Calculated properties

Ni3Si4 (C2/m) / DFT (PBEsol) / reflectance (589 nm) 51.29 % / refractive index n (λ = 589 nm) 3.663 / Im(ñ) at 589 nm 2.887 / refractive index n (λ = 193 nm) 1.509 / Im(ñ) at 193 nm 2.612
D019 WCo3 (P63/mmc) / optPBE-vdW / reflectance (589 nm) 68.49 % / refractive index n (λ = 589 nm) 5.282 / Im(ñ) at 589 nm 5.252 / refractive index n (λ = 193 nm) 1.056 / Im(ñ) at 193 nm 2.314
orthorhombic Al6Fe (Cmcm, no. 63) / mBEEF / reflectance (589 nm) 60.16 % / refractive index n (λ = 589 nm) 4.603 / Im(ñ) at 589 nm 3.851 / refractive index n (λ = 193 nm) 0.535 / Im(ñ) at 193 nm 2.630
trigonal VNbTaN3 (P3m1, no. 156) / r2SCAN meta-GGA / reflectance (589 nm) 45.96 % / refractive index n (λ = 589 nm) 4.419 / refractive index n (λ = 193 nm) 2.484
monoclinic W2VMoSe8 (P2, no. 3) / rev-vdW-DF2 / reflectance (589 nm) 38.88 % / refractive index n (λ = 589 nm) 3.355 / Im(ñ) at 589 nm 1.729 / refractive index n (λ = 193 nm) 1.600 / Im(ñ) at 193 nm 1.873
rhombohedral CuLaO3 / BEEF-vdW / reflectance (589 nm) 44.03 % / refractive index n (λ = 589 nm) 1.313 / Im(ñ) at 589 nm 2.009 / refractive index n (λ = 193 nm) 2.352 / Im(ñ) at 193 nm 0.404
tetragonal Sn4CdCu3La2 (P-4m2, no. 115) / DFT (PBEsol) / reflectance (589 nm) 57.62 % / refractive index n (λ = 589 nm) 3.204 / Im(ñ) at 589 nm 3.545 / refractive index n (λ = 193 nm) 0.984 / Im(ñ) at 193 nm 2.318
cristobalite silicon(IV) oxide (P4_12_12, no. 92), neutral silicon self-interstitial, 24-atom cell / r2SCAN meta-GGA / reflectance (589 nm) 4.862 % / refractive index n (λ = 589 nm) 1.566 / Im(ñ) at 589 nm 0.014 / refractive index n (λ = 193 nm) 1.721 / Im(ñ) at 193 nm 0.183
tetragonal AlLu2YN (P4/mmm, no. 123) / TPSS / reflectance (589 nm) 56.31 % / refractive index n (λ = 589 nm) 3.857 / Im(ñ) at 589 nm 3.424 / refractive index n (λ = 193 nm) 1.153 / Im(ñ) at 193 nm 1.672
monoclinic ReWS2Se2 (Cm, no. 8) / MS-B86bl / reflectance (589 nm) 33.20 % / refractive index n (λ = 589 nm) 3.561 / Im(ñ) at 589 nm 0.723 / refractive index n (λ = 193 nm) 1.958 / Im(ñ) at 193 nm 2.335
monoclinic Al5In (P2/m, no. 10) / DFT (PBEsol) / reflectance (589 nm) 93.01 % / refractive index n (λ = 589 nm) 0.906 / Im(ñ) at 589 nm 6.945 / refractive index n (λ = 193 nm) 0.109 / Im(ñ) at 193 nm 2.179
tetragonal InPt2La2 (P4/mbm, no. 127) / r2SCAN meta-GGA / reflectance (589 nm) 47.87 % / refractive index n (λ = 589 nm) 2.643 / Im(ñ) at 589 nm 2.647 / refractive index n (λ = 193 nm) 1.393 / Im(ñ) at 193 nm 2.180
trigonal AlIn3Sc2N6 (P31m, no. 157), oxygen dopant on a nitrogen site (next to 3 In and 1 Sc), 16.7% O / SCAN / reflectance (589 nm) 13.06 % / refractive index n (λ = 589 nm) 2.080 / Im(ñ) at 589 nm 0.289 / refractive index n (λ = 193 nm) 2.119 / Im(ñ) at 193 nm 1.672
tetragonal PdPb2BaO4 (I4/mmm, no. 139) / r2SCAN meta-GGA / reflectance (589 nm) 29.70 % / refractive index n (λ = 589 nm) 3.348 / Im(ñ) at 589 nm 0.381 / refractive index n (λ = 193 nm) 1.306 / Im(ñ) at 193 nm 1.911
orthorhombic Ga5N3S3 (Pmm2, no. 25) / DFT (PBEsol) / reflectance (589 nm) 24.17 % / refractive index n (λ = 589 nm) 2.908 / Im(ñ) at 589 nm 0.262 / refractive index n (λ = 193 nm) 2.542 / Im(ñ) at 193 nm 2.232
tetragonal Ga2AuPd5Sr2 (P4mm, no. 99) / v2-sregTM / reflectance (589 nm) 60.89 % / refractive index n (λ = 589 nm) 2.011 / Im(ñ) at 589 nm 3.391 / refractive index n (λ = 193 nm) 1.157 / Im(ñ) at 193 nm 1.115